DFT (r2SCAN) gives Y2Zn5Sn [Cmcm] a mean atoms-in-molecules (AIM) basin volume for Y of 16.7 Å3, a mean atoms-in-molecules (AIM) basin volume for Zn of 17.9 Å3 and a mean atoms-in-molecules (AIM) basin volume for Sn of 32.4 Å3.
DFT (r2SCAN) gives Sc3CoSn intermetallic [P63/mmc] a mean atoms-in-molecules (AIM) basin volume for Sc of 13.3 Å3, a mean atoms-in-molecules (AIM) basin volume for Co of 21.3 Å3 and a mean atoms-in-molecules (AIM) basin volume for Sn of 43.3 Å3.
DFT (r2SCAN) gives PdP3O9 [P-1] a mean atoms-in-molecules (AIM) basin volume for Pd of 12.2 Å3, a mean atoms-in-molecules (AIM) basin volume for P of 2.9 Å3 and a mean atoms-in-molecules (AIM) basin volume for O of 15.8 Å3.
r2SCAN+rVV10 predicts that sodium thallium zinc iodide (NaTlZnI4) [P21/m] has a mean atoms-in-molecules (AIM) basin volume for Na of 11.1 Å3, a mean atoms-in-molecules (AIM) basin volume for Tl of 32.8 Å3, a mean atoms-in-molecules (AIM) basin volume for Zn of 14.9 Å3 and a mean atoms-in-molecules (AIM) basin volume for I of 49.7 Å3.
DFT (r2SCAN) gives Mg5In3 intermetallic [Fmmm] a mean atoms-in-molecules (AIM) basin volume for Mg of 9.5 Å3 and a mean atoms-in-molecules (AIM) basin volume for In of 44.3 Å3.
r2SCAN+rVV10 predicts that C2H8Cl3MnN [P21/c] has a mean atoms-in-molecules (AIM) basin volume for N of 10.4 Å3, a mean atoms-in-molecules (AIM) basin volume for H of 5.5 Å3, a mean atoms-in-molecules (AIM) basin volume for Mn of 11.2 Å3, a mean atoms-in-molecules (AIM) basin volume for C of 9.5 Å3 and a mean atoms-in-molecules (AIM) basin volume for Cl of 30.0 Å3.
r2SCAN+rVV10 predicts that PdI2Br [Pmmn] has a mean atoms-in-molecules (AIM) basin volume for Pd of 16.7 Å3, a mean atoms-in-molecules (AIM) basin volume for I of 35.5 Å3 and a mean atoms-in-molecules (AIM) basin volume for Br of 30.6 Å3.
DFT (r2SCAN) gives tin niobium sulfide (SnNbS2) [P63/mmc] a mean atoms-in-molecules (AIM) basin volume for Sn of 27.5 Å3, a mean atoms-in-molecules (AIM) basin volume for Nb of 13.1 Å3 and a mean atoms-in-molecules (AIM) basin volume for S of 22.0 Å3.